Simulation summary

## tetragonal SrTiO3 (space group I4/mcm), Mn on Ti's site, charge -2, spin 5/2, about Ci symmetry
DD-PBE0 on HSE06 geometries results
remark: some of the distortion may be the host's own
N↑ − N↓ summed over all Mn atoms: 4.45 electrons
N↑ − N↓ summed over all O atoms: 0.29 electrons
N↑ − N↓ summed over all Sr atoms: 0.00 electrons
N↑ − N↓ summed over all Ti atoms: 0.26 electrons